- Te3P4 (R-3m): rev-vdW-DF2 computed bandgap 0.0 eV
- C₄H₇BrClNS₂ (Cc): HSE06+D3 computed bandgap 3.6 eV
- Fe₃PtPd₄ (Pmmm): SCAN computed bandgap 0.0 eV
- calcium selenite (P2₁/c), (010)-plane biaxial strain: +1.5%: LAK computed bandgap 4.8 eV
- Cs3AlF6 (I4/m): M06-SX computed bandgap 8.9 eV
- C₆Cl₄S₄ (P2₁/c), uniaxial [001] strain of +2.4%, laterally clamped: HSE06+D3(BJ) computed bandgap 2.0 eV
- SbGa₃P₂As₂ (R3m): r2SCAN-L computed bandgap 0.0 eV
- ScIrAl (P6̄2m): LDA computed bandgap 0.0 eV